zinc-blende BP [F-43m], F on P's site, with the pure elements as reservoirs / HSE06 hybrid DFT (remark: not checked against measurements) / formation energy with Fermi level at valence band top (charge +2) 1.44 eV
Si2CN4 [Aea2], Sb_{C}, Δμ_Sb = 0 eV, Δμ_C = 0 eV, relative to the elemental phases / r2SCAN with HSE06 band edges (remark: the host itself is unstable; the chemical potentials are unsure; not converged with the cell's size; an unsure finite-size correction; not checked against measurements) / formation energy with Fermi level at valence band top (charge -3) 15.88 eV
Al4Sb3As [P-43m], Na_{Al}, chemically ordered alloy, growth conditions giving the lowest formation energy, Δμ(Na) = -0.88 eV, Δμ(Al) = -0.48 eV with respect to elemental Na and Al / r2SCAN+rVV10 with HSE06 band edges (remark: not checked against measurements) / formation energy with Fermi level at valence band top (charge -1) 2.86 eV / formation energy with Fermi level at valence band top (charge -2) 3.60 eV / formation energy with Fermi level in mid gap 2.15 eV
ordered inverse spinel Zn2SnO4 [P4122], Sc_{Zn}, at the 4a Wyckoff position, CN = 6 (O), d_avg = 2.13 Å, growth conditions most favourable for incorporation, Δμ(Sc) = -5.45 eV, Δμ(Zn) = -0.48 eV, zero = pure element / r2SCAN with HSE06 band edges (remark: not checked against measurements) / formation energy with Fermi level at valence band top (charge +1) -2.65 eV / formation energy with Fermi level in mid gap -1.02 eV
orthorhombic SrBi2Ta2O9 [Cmc21], C_{O}, 8b site, 1-fold coordinated by Ta, average neighbour distance 1.89 Å, at the chemical potentials giving the lowest formation energy, μ_C = -0.5 eV and μ_O = -2.25 eV referenced to the elements / r2SCAN with HSE06 band edges (remark: a lower state may be missing; not checked against measurements) / formation energy with Fermi level at valence band top (charge +4) -6.65 eV / formation energy with Fermi level at valence band top (charge 0) 5.45 eV / formation energy with Fermi level at valence band top (charge -2) 10.64 eV
MgZn3Se4 [P-43m], Cr on Mg's site, an ordered alloy, in the growth that favours it most, with chemical potentials relative to the elements of 0 eV for Cr and -1.47 eV for Mg / r2SCAN with HSE06 band edges (remark: not checked against measurements) / formation energy with Fermi level at valence band top (charge +2) -0.46 eV / formation energy with Fermi level at valence band top (charge +1) -0.18 eV / formation energy with Fermi level at valence band top (charge 0) 0.79 eV / formation energy with Fermi level at valence band top (charge -1) 3.01 eV / formation energy with Fermi level in mid gap 0.79 eV
Bi3SbTe6 [R-3m], Si_{Te}, ordered alloy, 6c site, 3 Bi neighbours at a mean 3.07 Å, most favourable growth conditions, Δμ_Si = -0.1 eV and Δμ_Te = -0.22 eV relative to the elements / r2SCAN+rVV10 with HSE06 band edges (remark: not checked against measurements) / formation energy with Fermi level at valence band top (charge -2) 2.85 eV / formation energy with Fermi level in mid gap 2.15 eV
rhombohedral LaAlO3, Pd_{La}, best-case growth conditions for incorporation, μ_Pd = -0.08 eV and μ_La = -8.13 eV with the elemental standard states as zero / r2SCAN with HSE06 band edges (remark: not checked against measurements) / formation energy with Fermi level at valence band top (charge +1) 1.65 eV / formation energy with Fermi level at valence band top (charge 0) 2.67 eV / formation energy with Fermi level at valence band top (charge -1) 4.56 eV / formation energy with Fermi level at valence band top (charge -2) 7.13 eV / formation energy with Fermi level at valence band top (charge -3) 11.04 eV / formation energy with Fermi level in mid gap 1.81 eV
tetragonal perovskite BaTiO3, Ir_{Ti}, using elemental reference phases for the atomic chemical potentials / HSE06 hybrid DFT (remark: the perfect host is probably unstable at 0 K; a hybrid suits this metal reservoir poorly; not checked against measurements) / formation energy with Fermi level at valence band top (charge -1) 9.65 eV
ZnTe [F-43m], interstitial Li, in the growth that favours it most, with chemical potentials relative to the elements of -1.23 eV for Li / r2SCAN+rVV10 with HSE06 band edges (remark: a lower state may be missing; not checked against measurements) / formation energy with Fermi level at valence band top (charge +1) -0.42 eV / formation energy with Fermi level in mid gap 0.74 eV
MgZnO2 [Pmc21], Cr on Mg's site, an ordered alloy, in the growth that favours it most, with chemical potentials relative to the elements of -1.46 eV for Cr and -2.66 eV for Mg / r2SCAN with HSE06 band edges (remark: the host itself is unstable; the chemical potentials are unsure; the defect may not keep this charge in a larger cell; an unsure finite-size correction; not checked against measurements) / formation energy with Fermi level at valence band top (charge +4) -3.13 eV
zircon (ZrSiO4), Pd_{i}, under the most favourable growth conditions for the dopant, Δμ_Pd = 0 eV relative to the elemental phase / r2SCAN with HSE06 band edges (remark: a lower state may be missing; not checked against measurements) / formation energy with Fermi level at valence band top (charge -4) 29.07 eV / formation energy with Fermi level in mid gap 5.06 eV
luzonite Ga3AlAs4 [P-43m], Pt_{Al}, chemically ordered alloy, growth conditions giving the lowest formation energy, Δμ(Pt) = -1.24 eV, Δμ(Al) = -0.98 eV with respect to elemental Pt and Al / r2SCAN with HSE06 band edges (remark: not checked against measurements) / formation energy with Fermi level at valence band top (charge +2) 2.10 eV / formation energy with Fermi level at valence band top (charge +1) 2.19 eV / formation energy with Fermi level at valence band top (charge -2) 4.78 eV / formation energy with Fermi level at valence band top (charge -3) 6.56 eV
Ge4SeS3 [P-1], Ca_{Ge}, ordered alloy phase, Wyckoff 2i, CN = 3 (S), d_avg = 2.44 Å, growth giving the lowest defect E_f, element-referenced chemical potentials Ca: -4.42 eV, Ge: 0 eV / r2SCAN+rVV10 with HSE06 band edges (remark: not checked against measurements) / formation energy with Fermi level at valence band top (charge 0) 0.62 eV / formation energy with Fermi level in mid gap 0.62 eV
Al2SbAs [P-4m2], S on As's site, an ordered alloy, in the growth that favours it most, with chemical potentials relative to the elements of -2.1 eV for S and -1.22 eV for As / r2SCAN+rVV10 with HSE06 band edges + a hydrogenic model with r2SCAN's band mass (remark: not checked against measurements) / formation energy with Fermi level at valence band top (charge 0) 1.17 eV
MgZn7Se8 [F-43m], B_{Se}, site 16e of an ordered alloy, 4 Zn neighbours, ⟨d⟩ = 2.47 Å, most favourable growth regime, elemental-referenced chemical potentials of -0.01 eV (B) and -1.7 eV (Se) / r2SCAN with HSE06 band edges (remark: an unsure finite-size correction; not checked against measurements) / formation energy with Fermi level at valence band top (charge -3) 10.18 eV